Calculated properties

| Crystal | System | Method | Remark | Initial-state ΔBE(O 1s) vs. the O mean in the defect-free film [eV] | O 1s binding energy shift in the initial-state approximation, relative to the same atom without the defect [eV] |
|---|---|---|---|---|---|
| amorphous InGaZnO4 of low density (5.24 g/cm³) | O atom (bonded to 2 Ga and 1 Zn; 3.04 Å from the defect) at an O vacancy holding one H (charge -1; as H on metal; the missing O was bonded to 1 In, 1 Ga and 1 Zn; nearest metals Zn at 1.5 Å, Ga at 1.9 Å, In at 2.2 Å, Zn at 2.7 Å and In at 3.1 Å) | DFT-r2SCAN | not checked against measurements; a learned potential made the glass; metals trap two of the electrons, and in HSE06 such forms are almost never as stable as charge +1; without the cell's charged background, about 0.2 eV higher per unit of positive charge; with the core hole its sign may differ | 0.13 | -0.29 |